Calculations on ordered Hf₀.₅Ti₀.₅VO₄ (Pm) with PBEsol (remark: doubtful) yield a largest spin moment on one atom of 1.007 μB.

Calculations on AuBe5-type ZrNi5 (F-43m) with PBE yield a largest spin moment on one atom of 0.252 μB.

Calculations on CoCO3 (R-3c) with PBE (remark: not the ground state) yield a largest spin moment on one atom of 2.624 μB.

With r2SCAN, we obtain for an In-on-Ca substitution (In_{Ca}) in Ca₂F₆Sr (I4/mmm) (25% In-doped) (remark: doubtful) a largest spin moment on one atom of 0.283 μB.

Calculations on Br₃MnRb(101̄0) surface (P6₃/mmc) (13.2 Å thick layer) with PBE yield a largest spin moment on one atom of 4.306 μB.

Calculations on CrF₆Rb₂ (Fm3̄m) with PBE yield a largest spin moment on one atom of 1.994 μB.

Calculations on ScVS2Se2 (P3m1) with HSE06 yield a largest spin moment on one atom of 1.110 μB.

With rev-vdW-DF2, we obtain for a free-standing 2D crystal of Br₂NiO₂Ti (Pmm2) (2 ML) a largest spin moment on one atom of 1.429 μB.

With r2SCAN, we obtain for neutral P on the Al site (P_{Al}) (next to 4 P) in Al₅AsGaP₅ (Pmm2) (24-atom simulation cell) a largest spin moment on one atom of 0.009 μB.

With r2SCAN, we obtain for the (11-20) surface of NaCrSe2 (R-3m) (5.6 Å film) a largest spin moment on one atom of 3.146 μB.

Calculations on S substituting for N (site 2 of 4) in Si2GeN4 (P21/m) (1 in 16) with TPSS yield a largest spin moment on one atom of 0.088 μB.

Calculations on a Ba-on-K substitution (Ba_{K}) (site 2 of 2) in K₂MoO₄ (P1̄) (1/8 substitution) with PBEsol (remark: doubtful: two programs disagree under PBEsol) yield a largest spin moment on one atom of 0.492 μB.

With HSE06, we obtain for CaFeOS (P6₃mc) (remark: not the ground state) a largest spin moment on one atom of 3.244 μB.

With LDA, we obtain for a neutral Rb monovacancy (V_{Rb}) in cubic perovskite CaF₃Rb (40-atom simulation cell) (remark: doubtful: the cell's symmetry or starting geometry may have kept it from a lower structure) a largest spin moment on one atom of 0.049 μB.

With PBE, we obtain for the (11-20) surface of CuCrS2 (R3m) (3.5 Å film) a largest spin moment on one atom of 3.226 μB.

Calculations on K2MnTe2 (Ibam) with mBJ yield a largest spin moment on one atom of 4.345 μB.

Calculations on a neutral Ti monovacancy (V_{Ti}) in ordered Hf₀.₂₅Zr₀.₂₅Ti₀.₅O₂ (C222) (36-atom simulation cell) with PBEsol (remark: doubtful) yield a largest spin moment on one atom of 0.522 μB.

Calculations on a neutral C vacancy (site 1 of 2) in 4H-SiC (P63mc) (72-atom cell) with r2SCAN yield a largest spin moment on one atom of 0.113 μB.

With PBE, we obtain for a Cd-on-Al substitution (Cd_{Al}) in ordered Ga₀.₇₅Al₀.₂₅N (P3m1) (biaxial ε∥ = +3% on (0001), doping level 1/4) a largest spin moment on one atom of 0.072 μB.

With LAK, we obtain for a sheet of CdCl2-type CoCl2 (R-3m) (1 layer) a largest spin moment on one atom of 2.667 μB.

Calculations on AgNi (P4/mmm) with rSCAN yield a largest spin moment on one atom of 0.369 μB.

With HSEsol, we obtain for a Pb-on-In substitution (Pb_{In}) (4-fold site) in TlSe-type InTe (1/16 substitution) a largest spin moment on one atom of 0.037 μB.

With HSE03, we obtain for CrNaS₂(112̄0) surface (P3̄m1) (7.0 Å thick layer) a largest spin moment on one atom of 3.132 μB.

With PBEsol, we obtain for CoCu₃ (Pm3̄m) a largest spin moment on one atom of 1.303 μB, a Drude plasma energy (mean over directions) of 5.386 eV, a resistivity times mean free path, ρλ (mean over directions) of 8.590 10⁻¹⁶ Ω m² and an energy of mixing from Cu and Co in the Fm-3m structure of 184.2 meV/atom.